Calculated properties

Compound  Case  Theory  Remark  Result
a bilayer of α-In2Se3 (fourfold side up) on α-In2Se3 (fourfold side down) sliding from AbBcA BaCcB to AbBcA CbAaC stacking  under a vertical pressure of 0.5 GPa, sites lettered from the bottom, anions in capitals  HSE06-D3(BJ) on r2SCAN+rVV10 geometries  not checked against measurements; a layer's own planes slip at some shifts, so it may keep its form only by symmetry  change in the electrostatic potential offset (upper vacuum plateau minus lower) -35.0 mV; 2D switchable OOP polarization (half the absolute change in dipole moment per area) 0.155 pC/m
two-layer H-MoTe2 slab in parallel orientation shearing from AbA-BcB to AbA-CaC stacking order  4 GPa out-of-plane compression, bottom-to-top site notation, anions capitalized  HSE06-D3(BJ) on r2SCAN+rVV10 geometries  not checked against measurements  change in the electrostatic potential offset (upper vacuum plateau minus lower) 211.7 mV; 2D switchable OOP polarization (half the absolute change in dipole moment per area) 0.937 pC/m
bilayer of MoSSe (Se-Mo-S from the bottom) on WSe2 sliding from AbA BcB to AbA CaC stacking  stacking listed bottom to top, anions in uppercase, layers strained to a common in-plane lattice constant  HSE06-D3(BJ) on r2SCAN+rVV10 geometries  not checked against measurements  change in the electrostatic potential offset (upper vacuum plateau minus lower) 78.5 mV; 2D switchable OOP polarization (half the absolute change in dipole moment per area) 0.348 pC/m
bilayer PtSe2 in antiparallel alignment as it slides from the AbC AcB to the AbC BaC configuration  1 GPa out-of-plane compression, bottom-to-top site notation, anions capitalized  HSE06-D3(BJ) on r2SCAN+rVV10 geometries  not checked against measurements  change in the electrostatic potential offset (upper vacuum plateau minus lower) -210.7 mV; 2D switchable OOP polarization (half the absolute change in dipole moment per area) 0.933 pC/m
parallel bilayer of HfS2 on H-MoTe2 sliding from AbA BcA to AbA CaB stacking  stacking listed bottom to top, anions in uppercase, layers strained to a common in-plane lattice constant  r2SCAN+rVV10  not checked against measurements; rough, as the gap is nearly or fully closed  change in the electrostatic potential offset (upper vacuum plateau minus lower) 21.8 mV; 2D switchable OOP polarization (half the absolute change in dipole moment per area) 0.096 pC/m; interlayer binding energy (in AbA BcA stacking) 19.74 meV/Å²; sliding barrier (out of AbA BcA stacking) 29.33 meV per unit cell; sliding barrier per area (out of AbA BcA stacking) 2.642 meV/Å²; energy barrier for sliding out of AbA CaB stacking 2.55 meV per unit cell
a bilayer of α-In2Se3-type In2S3 (fourfold side up) on α-In2Se3-type In2S3 (fourfold side down) sliding from AbBcA BaCcB to AbBcA CbAaC stacking  sites lettered from the bottom, anions in capitals  HSE06-D3(BJ) on r2SCAN+rVV10 geometries  not checked against measurements; a layer's own planes slip at some shifts, so it may keep its form only by symmetry  change in the electrostatic potential offset (upper vacuum plateau minus lower) 19.5 mV; 2D switchable OOP polarization (half the absolute change in dipole moment per area) 0.086 pC/m
bilayer SnS2 in antiparallel alignment as it slides from the AbC AcB to the AbC BaC configuration  under +4% biaxial strain, stacking listed bottom to top, anions in uppercase  HSE06-D3(BJ) on r2SCAN+rVV10 geometries  not checked against measurements  change in the electrostatic potential offset (upper vacuum plateau minus lower) -26.4 mV; 2D switchable OOP polarization (half the absolute change in dipole moment per area) 0.117 pC/m
parallel bilayer InSe (lower)/CdBr2 (upper) under interlayer sliding (initial stacking AbbA BcA, final stacking AbbA CaB)  stacking listed bottom to top, anions in uppercase, layers strained to a common in-plane lattice constant  HSE06-D3(BJ) on r2SCAN+rVV10 geometries  not checked against measurements  change in the electrostatic potential offset (upper vacuum plateau minus lower) -4.5 mV; 2D switchable OOP polarization (half the absolute change in dipole moment per area) 0.020 pC/m
monolayer PtSe2 sliding on monolayer SnS2 from the antiparallel AbC AcB to the antiparallel AbC BaC configuration  stacking listed bottom to top, anions in uppercase, layers strained to a common in-plane lattice constant  HSE06-D3(BJ) on r2SCAN+rVV10 geometries  not checked against measurements  change in the electrostatic potential offset (upper vacuum plateau minus lower) -138.0 mV; 2D switchable OOP polarization (half the absolute change in dipole moment per area) 0.611 pC/m
bilayer of H-WSTe (S-W-Te from the bottom) on MoSe2 sliding from AbA BcB to AbA CaC stacking  stacking listed bottom to top, anions in uppercase, layers strained to a common in-plane lattice constant  HSE06-D3(BJ) on r2SCAN+rVV10 geometries  not checked against measurements  change in the electrostatic potential offset (upper vacuum plateau minus lower) 120.6 mV; 2D switchable OOP polarization (half the absolute change in dipole moment per area) 0.534 pC/m
bilayer PtS2 in antiparallel alignment as it slides from the AbC AcB to the AbC BaC configuration  2 GPa out-of-plane compression, bottom-to-top site notation, anions capitalized  HSE06-D3(BJ) on r2SCAN+rVV10 geometries  not checked against measurements  change in the electrostatic potential offset (upper vacuum plateau minus lower) -268.8 mV; 2D switchable OOP polarization (half the absolute change in dipole moment per area) 1.190 pC/m
a parallel bilayer of PtS2 on H-MoTe2 sliding from AbA BcA to AbA CaB stacking  sites lettered from the bottom, anions in capitals, strained to a common lattice  HSE06-D3(BJ) on r2SCAN+rVV10 geometries  not checked against measurements  change in the electrostatic potential offset (upper vacuum plateau minus lower) 180.3 mV; 2D switchable OOP polarization (half the absolute change in dipole moment per area) 0.798 pC/m